DFT results

## Zr5HfN5(0 1 0) surface in C2/m, no. 12
GGA-PBEsol results
E_surf: 1.72 J/m2

## Au7La3Ge4(0 0 1) surface in C2/m, no. 12
r2SCAN meta-GGA results
E_surf: 0.78 J/m2

## Ga3Ho(10-10) surface in P6_3/mmc, no. 194
r2SCAN meta-GGA results
E_surf: 1.12 J/m2

## Ca3NCl3(1 0 0) surface in I4_132, no. 214
r2SCAN meta-GGA results
E_surf: 0.36 J/m2